First-principles data

rhombohedral Si4Ge3C in R3m, Co_Si center (site 2 of 2), +3% biaxial strain in the (111) plane, 1/16 doping by GGA-PBEsol -> substitution energy 0.51 eV
NaCl-type thorium nitride, S_N center, 1/16 substitution by PBEsol+SOC (remark: doubtful: it includes the strain energy of another functional's geometry) -> substitution energy 0.20 eV
cubic Ti6IrAu in Pm-3, Cd_Au center, 1/4 substitution by PET-OMAD-S (machine-learned potential) -> substitution energy 1.63 eV
trigonal InGa4YN6 in P3m1, As_N center (site 3 of 6), 1/18 substitution by GGA-PBE (remark: doubtful: it includes the strain energy of another functional's geometry) -> substitution energy 0.71 eV
cubic MgHgIn4S8 in F-43m, Zn_Hg center, 1/4 substitution by r2SCAN+rVV10 (remark: doubtful: it includes the strain energy of another functional's geometry) -> substitution energy -1.34 eV
monoclinic Mo4SSeTe6 in Pm, Fe_Mo center (site 1 of 4), 1/8 substitution by rev-vdW-DF2 (remark: doubtful) -> substitution energy 1.51 eV
trigonal mercury(II) sulfide in P3221, Sb_S center, 1/12 substitution by PBE+D3 (remark: doubtful: it includes the strain energy of another functional's geometry) -> substitution energy 1.38 eV
trigonal Pb3S2Se in P-3m1, Cl_S center, 1/8 substitution by optB88-vdW (remark: doubtful) -> substitution energy -0.19 eV
trigonal Nb2WCN2 in P3m1, O_N center (next to 6 Nb), 1/8 substitution by PW91 (remark: doubtful: it includes the strain energy of another functional's geometry) -> substitution energy -1.10 eV
NiAs-type MnSe in P63/mmc, Co substituting for Mn, 1 in 18 by MACE-MPA-0 (machine-learned potential) -> substitution energy 0.85 eV
monoclinic In3GaAl3As7 in Cm, Ge_As center (site 3 of 7), 1/21 substitution by PET-OMat-S (machine-learned potential) -> substitution energy 1.12 eV
hexagonal SnMoSe4 in P-6m2, P_Se center (next to 3 Mo), 1/16 substitution by rev-vdW-DF2 -> substitution energy 0.91 eV
tetragonal MgZnAl4S8 in I-4m2, Ni_Al center, 1/8 substitution by PET-OMat-S (machine-learned potential) -> substitution energy 2.58 eV
ferroelectric lithium metatantalate, Mn_Li center, 1/8 substitution by GGA-PBE -> substitution energy 3.25 eV
rhombohedral GaAlAsSb in R3m, Si_As center, 1/7 substitution by WC (remark: doubtful: it includes the strain energy of another functional's geometry) -> substitution energy 1.34 eV
orthorhombic FeNiB2 in Amm2, Cu_Fe center, 1/6 substitution by GGA-PBE -> substitution energy 1.32 eV
orthorhombic TaRe in Cmmm, Sc_Ta center, 1/16 substitution by GGA-PBE (remark: doubtful: it includes the strain energy of another functional's geometry) -> substitution energy 0.44 eV
In4PAs2Sb in R3m, Te substituting for Sb, 1 in 4 by GGA-PBE (remark: doubtful: it includes the strain energy of another functional's geometry) -> substitution energy -0.58 eV
CdBeSeTe in P3m1, I substituting for Se, 1 in 9 by GGA-PBE (remark: doubtful) -> substitution energy 1.81 eV
3R-molybdenum(IV) selenide, As_Se center (site 1 of 2), -0.75% biaxial strain in the (0001) plane, 1/24 doping by PET-OMat-S+D3(BJ) (machine-learned potential) -> substitution energy 1.06 eV
orthorhombic ordered Sn0.125Si0.375Ge0.5 in Amm2, As_Ge center (next to 2 Si and 2 Sn), 1/16 substitution by PET-OMat-S (machine-learned potential) -> substitution energy -0.06 eV
fluorite-type cobalt disilicide in Fm-3m, Ni_Co center, 1/8 substitution by GGA-PBE (remark: doubtful: it includes the strain energy of another functional's geometry) -> substitution energy 0.04 eV
Mg5Zn3O8 in P-1, Al substituting for Zn (site 2 of 2), 1 in 6 by GGA-PBE (remark: doubtful) -> substitution energy -1.56 eV
moncheite (platinum ditelluride), As_Te center, 1/18 substitution by PET-OMAD-S (machine-learned potential) -> substitution energy 0.31 eV